| compound | system | theory | remark | Ba 3d BE shift referenced to the barium-on-hafnium defect with charge -2 [eV] | initial-state contribution to the Ba 3d core-level shift relative to substitutional Ba on the Hf site in charge state -2 [eV] | final-state contribution to the Ba 3d core-level shift relative to Ba on the Hf site in charge state -2 [eV] |
|---|---|---|---|---|---|---|
| monoclinic HfO2 | Ba–Cu complex (Ba_Hf–Cu_i), charge -1, atom: Ba with 7 O at 2.36 to 2.62 Å and 1 Cu at 3.00 Å, part of the defect | r²SCAN ΔSCF | such values missed their lab check, which had only other elements | 0.30 | 0.34 | -0.04 |